Computed values

At the HSE06 on r2SCAN geometries level, an O atom (bonded to 4 Zn; to 3 Zn without the defect; 2.78 Å from the defect) at an O vacancy holding one H (charge -1; as H on metal; the missing O was bonded to 1 Ga and 3 Zn; nearest metals Zn at 1.7 Å, Ga at 1.8 Å, Zn at 2.1 Å, Zn at 2.1 Å and Ga at 3.4 Å) in amorphous InGaZnO_x (In/Ga/Zn molar ratio 1/3/6) (remark: such values missed their lab check; a learned potential made the glass; it may ionize in a larger cell; metals trap two of the electrons, and in HSE06 such forms are almost never as stable as charge +1) shows a ¹⁷O quadrupolar coupling constant C_Q of 2.13 MHz.

According to r2SCAN with half a core hole, an O atom (neighbours Ga at 1.80 Å (which has 4 O), Ga at 1.96 Å (5 O), Ga at 1.98 Å (5 O)) in amorphous Ga2O3 (defect-free, quenched sample 7, rearranged to a lower form, 1 eV broadening, energy scale calibrated to ZnO's measured peak) (remark: such values missed their lab check; a learned potential made the glass) has an O K-edge onset energy (σ = 0.25 Mb) of 533.07 eV, an O K-edge XAS centroid (528–548 eV) of 539.26 eV, an E_peak (O K-edge XAS, peak 1 of 2) of 535.4 eV and an O K-edge absorption peak energy (2nd of 2 peaks) of 542.8 eV.

At the PBEsol (partly with r2SCAN force constants) + T-matrix and Boltzmann transport level, Mn(i) in 3C-carborundum (F-43m) (+1 charge state, 1 × 10²⁰ defects per cm³, excluding phonon scattering by free carriers) (remark: the same calculation in r2SCAN missed its lab check on dopants that give free carriers; the defect's scattering is probably a little low; may not be converged in the phonon mesh) shows a lattice thermal conductivity at room temperature with defect scattering from force-constant changes only (defect mass neglected) of 319 W m⁻¹ K⁻¹.

According to r2SCAN, an O atom (bonded to 2 In and 1 Ga; 2.15 Å from the defect) at interstitial H (charge -1; as H on metal; nearest metals In at 1.8 Å, In at 1.9 Å, In at 3.1 Å, In at 3.3 Å and Ga at 3.4 Å) in amorphous InGaZnO_x (In/Ga/Zn molar ratio 3/1/1) (remark: such values missed their lab check; a learned potential made the glass; usually not the lowest form at this charge) has a ¹⁷O quadrupolar coupling constant C_Q of 4.30 MHz and an EFG tensor asymmetry of 0.34.

At the rev-vdW-DF2 level, an ordered monolayer of the thiol C12H26S (R-SH → RS* + ½ H2, R = dodecyl) on bare ZrN(100) surface (molecular coverage 3.18 nm⁻², 1 per periodic cell) (remark: this kind of calculation missed its lab check) shows a monolayer height, measured from the uncoated surface's highest atom to the molecules' highest atom with H omitted of 10.6 Å.

At the HSE06 level, Zn(Zr) in monoclinic zirconium(IV) oxide (P2_1/c) (charge -1, spin 1/2, about C1 symmetry, nucleus: O with 3 Zr at 2.07 to 2.18 Å, 2.39 Å from the atom with the most spin) (remark: this charge is never the stable one) shows a ¹⁷O A-tensor eigenvalue of smallest magnitude of -3.48 MHz, a ¹⁷O principal hyperfine coupling constant (middle by magnitude) of -4.13 MHz, a ¹⁷O A-tensor eigenvalue of largest magnitude of -86.1 MHz and a core-polarization contribution to the ¹⁷O isotropic hyperfine coupling constant of 23.3 MHz.

At the r2SCAN molecular dynamics level, one impact of a neutral 5 eV H atom on clean W(110) (normally incident, aimed 0.87 Å from a top-layer W atom and 0.84 Å from one 2.1 Å deep, substrate temperature 0 K, depths relative to the highest substrate atom, negative above it) (remark: one trajectory, not a mean; leaves out the loss to the electrons, which may be larger) shows a projectile d_NN (t = 0.3 fs) of 2.85 Å, a projectile d_NN (t = 2.1 fs) of 2.25 Å, a projectile d_NN (t = 3.8 fs) of 1.68 Å, a projectile d_NN (t = 5.7 fs) of 1.24 Å, a projectile d_NN (t = 6 fs) of 1.23 Å and a projectile d_NN (t = 7.8 fs) of 1.56 Å.

According to rev-vdW-DF2, a substitutional Nb atom in the top layer of Pd(111) has a height of Nb relative to the top atomic plane of the clean surface of -0.21 Å, an off-centre displacement of the niobium atom of 0.21 Å, a r(Nb–nearest Pd) of 2.58 Å, a Bader net atomic charge Q(Nb) of 1.42 e and a maximum displacement of the host atoms of 0.07 Å.